Crystal, Symmetry, System, Method, Remark, Result
HfZrSe4, -, "free-standing 2D crystal, uniaxially strained by +1.5% along a shortest lattice vector", LDA, -, directional harmonic mean hole mass ⟨1/m_h*⟩⁻¹ 0.154 m_0
monoclinic Sn2GeSiO8, #6, under biaxial strain of +1.5% in the (001) plane, revTPSS, -, directional harmonic mean hole mass ⟨1/m_h*⟩⁻¹ 1.518 m_0
tetragonal SrPbTi2O6, #107, -, GGA-PBE, doubtful, directional harmonic mean hole mass ⟨1/m_h*⟩⁻¹ 0.937 m_0
cubic Sr2HfTiO6, #225, -, GGA-PBE, doubtful, directional harmonic mean hole mass ⟨1/m_h*⟩⁻¹ 1.251 m_0
orthorhombic KBiHf2O6, #25, -, GGA-PBE, doubtful, directional harmonic mean hole mass ⟨1/m_h*⟩⁻¹ 1.757 m_0
monoclinic CuInW2O8, #3, "uniaxial ε_[001] = +2%, ε_⊥ = 0", GGA-PBEsol, doubtful, directional harmonic mean hole mass ⟨1/m_h*⟩⁻¹ 2.808 m_0; tension-positive uniaxial stress 5.157 GPa
tetragonal MgSnZn2O4, #111, -, PBE+D3, doubtful, directional harmonic mean hole mass ⟨1/m_h*⟩⁻¹ 1.698 m_0
trigonal InAlN2, #156, -, GGA-PBEsol, -, directional harmonic mean hole mass ⟨1/m_h*⟩⁻¹ 0.366 m_0